{"formula": "NV⁻ center in 3C-SiC with Ge at a side site and Sn at a back site under (+2, +0.8, 0)% strain", "xc": "VASP (PBE)", "ZFS parameter D [MHz]": 1485, "isotropic hyperfine coupling of ¹³C at C1 [MHz]": 70.7, "dipolar coupling constant b for ¹³C on site C1 [MHz]": 21.6}